the (010) Al₆NiCoRu₄ surface (No. 65) (6.2 Å thick film) was studied in PBEsol, where its mean nearest-neighbor separation equals 2.507 angstrom, its film thickness measured between the outermost atomic centers equals 4.086 angstrom and its minimum nearest-neighbour distance equals 2.482 angstrom.

Within PBE, the (100) surface of NiSi (Pmmn) (9.0 Å film) is found to have a mean nearest-neighbor separation of 2.319 angstrom, a film thickness measured between the outermost atomic centers of 7.465 angstrom and a minimum nearest-neighbour distance of 2.272 angstrom.

Within PBE, the (110) VB surface (No. 225) (7.6 Å thick film) is found to have a mean nearest-neighbor separation of 2.099 angstrom, a film thickness measured between the outermost atomic centers of 6.182 angstrom and a minimum nearest-neighbour distance of 2.030 angstrom.

Within PBE, the (110) surface of SiO2 (I-4) (18.8 Å film) is found to have a mean nearest-neighbor separation of 1.622 angstrom, a film thickness measured between the outermost atomic centers of 18.22 angstrom and a minimum nearest-neighbour distance of 1.533 angstrom.

the (110) GaSb-I surface (10.8 Å thick film) was studied in PBEsol, where its mean nearest-neighbor separation equals 2.634 angstrom, its film thickness measured between the outermost atomic centers equals 9.165 angstrom and its minimum nearest-neighbour distance equals 2.616 angstrom.

the (110) cubic ZnTe surface (4.2 Å thick film) was studied in LDA, where its mean nearest-neighbor separation equals 2.517 angstrom, its film thickness measured between the outermost atomic centers equals 2.570 angstrom and its minimum nearest-neighbour distance equals 2.517 angstrom.

Within PBE, the (112̄0) ordered CdS₀.₅Se₀.₅ surface (No. 166) (7.9 Å thick film) is found to have a mean nearest-neighbor separation of 2.595 angstrom, a film thickness measured between the outermost atomic centers of 6.501 angstrom and a minimum nearest-neighbour distance of 2.555 angstrom.

Within PBE, the (110) AlCuNi surface (No. 44) (10.5 Å thick film) is found to have a mean nearest-neighbor separation of 2.469 angstrom, a film thickness measured between the outermost atomic centers of 8.628 angstrom and a minimum nearest-neighbour distance of 2.398 angstrom.

Within PBEsol, the (0001) facet of gray antimony (Sb) (14.7 Å thick film) is found to have a mean nearest-neighbor separation of 2.914 angstrom, a film thickness measured between the outermost atomic centers of 12.64 angstrom and a minimum nearest-neighbour distance of 2.913 angstrom.

A 2D form of MoWSeS₂Te was studied in PBEsol, where its mean nearest-neighbor separation equals 2.468 angstrom, its vertical distance between the top and bottom atoms equals 3.437 angstrom, its length of lattice vector a equals 3.264 angstrom, its b equals 5.632 angstrom, its average distance from S to its 3 nearest neighbors equals 2.407 angstrom and its average distance from Se to its 3 nearest neighbors equals 2.516 angstrom.

A 2D form of Bi₂MnTe₄ (No. 166) (2 monolayers) was studied in r²SCAN+D3(BJ), where its mean nearest-neighbor separation equals 2.986 angstrom, its vertical distance between the top and bottom atoms equals 24.70 angstrom and its average interlayer spacing equals 13.86 angstrom.

the (112̄0) ordered Ga₀.₅Al₀.₅N surface (No. 160) (4.7 Å thick film) was studied in r2SCAN, where its mean nearest-neighbor separation equals 1.830 angstrom, its film thickness measured between the outermost atomic centers equals 3.243 angstrom and its minimum nearest-neighbour distance equals 1.789 angstrom.

the (112̄0) Zn₃SeTe₂ surface (No. 156) (8.5 Å thick film) was studied in r2SCAN, where its mean nearest-neighbor separation equals 2.505 angstrom, its film thickness measured between the outermost atomic centers equals 6.984 angstrom and its minimum nearest-neighbour distance equals 2.385 angstrom.

the (0001) hexagonal close-packed Ru surface (12.7 Å thick film) was studied in PBEsol, where its mean nearest-neighbor separation equals 2.586 angstrom, its film thickness measured between the outermost atomic centers equals 10.47 angstrom and its minimum nearest-neighbour distance equals 2.563 angstrom.

the (112̄0) Sc₂O₃ surface (No. 148) (8.1 Å thick film) was studied in PBEsol, where its mean nearest-neighbor separation equals 2.013 angstrom, its film thickness measured between the outermost atomic centers equals 6.922 angstrom and its minimum nearest-neighbour distance equals 1.925 angstrom.

The (111) surface of antifluorite Na2S (Fm-3m) (15.1 Å film) was studied in r2SCAN, where its mean nearest-neighbor separation equals 2.810 angstrom, its film thickness measured between the outermost atomic centers equals 13.04 angstrom and its minimum nearest-neighbour distance equals 2.791 angstrom.

the (100) orthorhombic PtSi surface (No. 62) (5.6 Å thick film) was studied in PBEsol, where its mean nearest-neighbor separation equals 2.371 angstrom, its film thickness measured between the outermost atomic centers equals 4.527 angstrom and its minimum nearest-neighbour distance equals 2.357 angstrom.

The (110) surface of half-Heusler ScNiSb (F-43m) (6.4 Å film) was studied in r2SCAN, where its mean nearest-neighbor separation equals 2.547 angstrom, its film thickness measured between the outermost atomic centers equals 4.588 angstrom and its minimum nearest-neighbour distance equals 2.457 angstrom.

the (112̄0) Co₂Ir surface (No. 164) (5.3 Å thick film) was studied in PBE, where its mean nearest-neighbor separation equals 2.390 angstrom, its film thickness measured between the outermost atomic centers equals 3.730 angstrom and its minimum nearest-neighbour distance equals 2.343 angstrom.

The (001) facet of zabuyelite (Li₂CO₃) (8.7 Å thick film) was studied in PBE, where its mean nearest-neighbor separation equals 1.495 angstrom, its film thickness measured between the outermost atomic centers equals 6.217 angstrom and its minimum nearest-neighbour distance equals 1.288 angstrom.

Within r2SCAN, the (11-20) surface of ZrTi2 (P-6m2) (4.7 Å film) is found to have a mean nearest-neighbor separation of 2.757 angstrom, a film thickness measured between the outermost atomic centers of 2.986 angstrom and a minimum nearest-neighbour distance of 2.725 angstrom.

A 2D form of 1T-PtSe₂ (5 monolayers) was studied in PBE+D3(BJ), where its mean nearest-neighbor separation equals 2.523 angstrom, its vertical distance between the top and bottom atoms equals 22.06 angstrom and its average interlayer spacing equals 4.865 angstrom.

the (001) MnP-type CrP surface (8.8 Å thick film) was studied in PBEsol (remark: doubtful), where its mean nearest-neighbor separation equals 2.277 angstrom, its film thickness measured between the outermost atomic centers equals 7.965 angstrom and its minimum nearest-neighbour distance equals 2.251 angstrom.

the (010) MoHfSi surface (No. 62) (3.5 Å thick film) was studied in PBEsol, where its mean nearest-neighbor separation equals 2.464 angstrom, its film thickness measured between the outermost atomic centers equals 2.079 angstrom and its minimum nearest-neighbour distance equals 2.253 angstrom.

Within PBEsol, a (0001) thin film of IrMn₃ (thickness ≈ 8 Å, Mg substituted for the outermost Mn) is found to have a mean nearest-neighbor separation of 2.443 angstrom, a vertical distance between the top and bottom atoms of 6.952 angstrom and a distance from a substituted site to the nearest host atom in the film of 2.639 angstrom.

Within PBEsol, the (001) rock-salt NaCl surface (No. 225) (11.2 Å thick film) is found to have a mean nearest-neighbor separation of 2.779 angstrom, a film thickness measured between the outermost atomic centers of 8.497 angstrom and a minimum nearest-neighbour distance of 2.759 angstrom.

Within r2SCAN, the (100) surface of HfO2 (P42/nmc) (8.9 Å film) is found to have a mean nearest-neighbor separation of 2.050 angstrom, a film thickness measured between the outermost atomic centers of 7.285 angstrom and a minimum nearest-neighbour distance of 2.000 angstrom.

The (001) surface of MgF2 (Pa-3) (5.0 Å film) was studied in PBE, where its mean nearest-neighbor separation equals 1.941 angstrom, its film thickness measured between the outermost atomic centers equals 3.915 angstrom and its minimum nearest-neighbour distance equals 1.897 angstrom.

Within PBE+D3(BJ), a sheet of In2SeS (R3m) (4 layers) is found to have a mean nearest-neighbor separation of 2.593 angstrom, a vertical distance between the top and bottom atoms of 29.77 angstrom and an average interlayer spacing of 8.166 angstrom.

the (001) FeB surface (No. 63) (4.4 Å thick film) was studied in PBEsol, where its mean nearest-neighbor separation equals 1.928 angstrom, its film thickness measured between the outermost atomic centers equals 2.893 angstrom and its minimum nearest-neighbour distance equals 1.799 angstrom.

the (100) NbTa₅ surface (No. 10) (8.5 Å thick film) was studied in PBEsol, where its mean nearest-neighbor separation equals 2.694 angstrom, its film thickness measured between the outermost atomic centers equals 6.962 angstrom and its minimum nearest-neighbour distance equals 2.607 angstrom.

Within r2SCAN, the (110) surface of TiNbRu2 (Fm-3m) (8.7 Å film) is found to have a mean nearest-neighbor separation of 2.609 angstrom, a film thickness measured between the outermost atomic centers of 6.772 angstrom and a minimum nearest-neighbour distance of 2.504 angstrom.